Task: estimate the DFT-HSE06 result for the (0001) surface of HgBi2 in P-3m1 (10.7 Å film) (remark: doubtful: it includes the strain energy of another functional's geometry).
Answer: specific surface energy 0.9 J/m2

Task: estimate the BEEF-vdW result for Hf substituting for Zr (13-fold site) in Zr6Sn2O in P4/mnc (1 in 24).
Answer: DOS within ~0.4 eV of EF 0.712 states/eV per atom

Q: What does PBEsol+DMFT give for MnRh2Si in Fm-3m?
A: The highest long-lived on-site d-electron moment in the paramagnetic (PM) phase is 3.825 μ_B and the largest instantaneous d-electron local moment is 3.939 μ_B.

Q: What does r²SCAN+SOC give for CaCu2O3 in Pmmn, #59?
A: The DOS within ~0.4 eV of EF is 0.275 states/eV per atom.

Task: estimate the DFT-HSE06 result for a N dopant on an O site (site 2 of 3) in BaV2O6 (barium metavanadate) in C2/m, #12 (1 of 36 replaced) (remark: doubtful).
Answer: computed largest energy gap near the Fermi level 2.655 eV

Task: estimate the DFT-r2SCAN result for a Si dopant on a Bi site in LaAu9Bi2 in C2/m, #12 (1 of 6 replaced).
Answer: DOS within ~0.4 eV of EF 0.390 states/eV per atom

Task: estimate the mBEEF result for a nanosheet of ordered Hf0.5Zr0.5S0.5Se1.5 in Cm, #8 (thickness of 2 layers) (remark: doubtful).
Answer: ionization potential 6.3 eV

Q: What does DFT-r2SCAN give for Mn substituting for Ru in B20 RuGe in P213 (1 in 16)?
A: The substitution energy E_sub is 0.1 eV.

Q: What does DFT (LDA) give for Cd substituting for In (site 2 of 2) in ZrPt12In3 in P4/mmm (1 in 6)?
A: The DOS within ~0.4 eV of EF is 0.624 states/eV per atom.

Task: estimate the rSCAN result for K2OsO2F4 in C2/m, #12 (remark: doubtful: it includes the strain energy of another functional's geometry).
Answer: formation energy per atom -2.2 eV/atom

Q: What does DFT-r2SCAN give for a Hf2Ni3Cu4(001) slab in C2/m, #12 (18.1-Å-thick slab)?
A: The DOS within ~0.2 eV of EF is 0.491 states/eV per atom.

Q: What does DFT-r2SCAN give for the (001) surface of CrSbS3 (chromium antimony trisulfide) in Pnma, #62 (12.5-Å-thick slab)?
A: The specific surface energy is 0.2 J/m2.

Task: estimate the optB88-vdW result for a Ge dopant on a C site (next to 3 Ta and 3 Ti) in Ta3Ti2V2C7 in R-3m, #166 (4.76% Ge-doped).
Answer: DOS within ~0.4 eV of EF 0.375 states/eV per atom

Task: estimate the DFT-HSE06 result for the (100) surface of La2Sc2Sb2P in I4/mmm (7.2 Å film).
Answer: E_vac − EF 3.2 eV

Task: estimate the DFT-r2SCAN result for AgAlTe2 in P-4m2.
Answer: elastic tensor component C44 21.55 GPa, isotropic Poisson ratio (VRH) 0.342, longitudinal wave speed cL in a polycrystal 3.656 km s⁻¹, vt (polycrystal) 1.791 km s⁻¹ and elastic-constant Debye temperature TD 191.4 K

Task: estimate the DFT-PBEsol result for Ni3Fe2Cu3 in Cmmm, #65.
Answer: bulk modulus B0 194 GPa

Task: estimate the PET-OMat-S (machine-learned potential) result for Ba2CoVO6 in Fm-3m, #225.
Answer: V/N 13 Å3/atom

Task: estimate the PBEsol+D3 result for ordered CdSe0.75S0.25 in P-43m, #215.
Answer: V/N 27 Å3/atom

Q: What does DFT-HSE06 give for a Sc2Rh4Pt2B(101) slab in I4/mmm, #139 (13.8-Å-thick slab)?
A: The DOS within ~0.2 eV of EF is 0.646 states/eV per atom.

Q: What does vdW-DF3-opt1 give for a (100) film of CsAgBr2 (about 10 Å thick)?
A: The ionization potential is 5.5 eV.

Q: What does DFT (LDA) give for PdIn4 in P4/nbm, #125?
A: The computed band gap Eg is 0.0 eV.

Q: What does DFT-r2SCAN give for a Se dopant on a Te site (next to 2 Re and 1 Sn) in Re3SnS4Te4 in R3m, #160 (1 of 16 replaced)?
A: The DOS within ~0.4 eV of EF is 0.391 states/eV per atom.

Task: estimate the DFT-r2SCAN result for a neutral Ag-on-Zn antisite (14-fold site) in AgCu2Zn3 in P4/mmm (24-atom cell) (remark: doubtful).
Answer: DOS within ~0.4 eV of EF 0.235 states/eV per atom

Q: What does DFT-PBEsol give for a ScTa2Ru(010) slab in Immm, #71 (6.7-Å-thick slab)?
A: The E_vac − EF is 4.4 eV.

Task: estimate the DFT (LDA) result for a NiCuAl(110) slab in I4mm, #107 (8.2-Å-thick slab).
Answer: computed band gap Eg 0.0 eV

Task: estimate the DFT-r2SCAN result for MnPd2Ga in I4/mmm.
Answer: a-axis length 4.032 angstrom, c 7.155 angstrom, ρ 9.638 g cm⁻³, mean nearest-neighbour distance 2.695 angstrom and separation of the closest pair of atoms 2.695 angstrom

Q: What does r²SCAN+D3(BJ)-ATM give for MgSc3Pd2 in P4/mmm, #123?
A: The formation energy per atom is -0.6 eV/atom.

Q: What does DFT-HSE06 give for a Ti2SnN(11-20) slab in P6_3/mmc, #194 (4.7-Å-thick slab)?
A: The computed band gap Eg is 0.0 eV.

Task: estimate the PET-OMat-S+D3(BJ) (machine-learned potential) result for MgMnSe2 in P-4m2, #115.
Answer: V/N 25 Å3/atom

Q: What does DFT-r2SCAN give for a MgZn2Se2Te(010) slab in Cm, #8 (8.3-Å-thick slab)?
A: The specific surface energy is 0.4 J/m2.

Task: estimate the r²SCAN+D3(BJ) result for a sheet of Bi2PoSe2 in R3m (1 layer).
Answer: mean nearest-neighbour distance 3.000 angstrom, distance between the outermost atomic planes 7.162 angstrom and a-axis length 4.239 angstrom

Q: What does DFT-PBEsol give for a Se dopant on a S site (site 1 of 3) in K2Sn2S5 in C2/c, #15 (1 of 20 replaced) (remark: doubtful: it includes the strain energy of another functional's geometry)?
A: The substitution energy E_sub is 0.1 eV.